r2SCAN+rVV10 predicts that rutile TiO2 with 1 Mg for Ti and 1 O vacancy in 8 formula units (lowest arrangement found, (001) film at 0% biaxial strain, space group Cm) (remark: not checked against measurements) has an effective coordination number of Ti of 5.4, a largest displacement of Ti from its ideal site of 0.40 Å and a largest displacement of O from its ideal site of 0.19 Å.
r2SCAN+rVV10 predicts that tetragonal (P42/nmc) Hf0.5Zr0.5O2 with Ge on 6.25% of the cation sites and Ti on 6.25% of the cation sites (stress-free, one quasi-random Hf14Zr14Ge2Ti2O64 cell) has an effective coordination number of Ti of 5.4, a mean bond length of Ti of 1.970 Å, an effective coordination number of O of 3.0 and a mean bond length of O of 2.082 Å.